Computed values

Within CCSD(T)//PBE0-D3(BJ), the gas-phase reaction NbEt5 + NH3 → NbEt4(NH2) + C2H6 (remark: not checked against measurements; the barrier from the reactants' complex may be much higher) is found to have an activation enthalpy at 298 K (one step, from separated reactants) of 51.9 kJ/mol. SiH3OC(CH3)(CHC(CH3)(O)) adsorbed on Ru(10-11) was studied in rev-vdW-DF2 (remark: a lower, chelated state may have been missed; some starts fell apart, so it may be short-lived), where its zero-point energy change on adsorption equals -0.03 eV, its net Bader charge on the adsorbate equals -0.08 e, its work function change on adsorption (one adsorbate per 0.93 nm²) equals -1.74 eV and its highest harmonic wavenumber of the adsorbate equals 3079 cm-1.